Calculated properties

1. O-covered Ir(111) (0.25 ML, fcc sites, 2×2), surface Ir atom (bonded to 9 Ir, and to Co of the adsorbate; 1.2 Å below the adsorbate-free surface's top heavy atom; one of 2 alike) beside reacted dicobalt hexacarbonyl tert-butylacetylene (split into C10H10Co2O4 (on Ir), CO (on Ir and O) and CO2 (with O from the slab, with no bond to the surface)), surface concentration Γ = 0.98 nm⁻²: PBEsol ΔSCF on r²SCAN+rVV10 geometries (remark: its lab check passed, but had no case like this; other products may be lower) Fermi-referenced Ir 4f7/2 XPS binding energy calibrated to a single measured peak 60.37 eV, iridium 4f7/2 core-electron binding energy shift (ΔCEBE) from the same level in the substrate -0.44 eV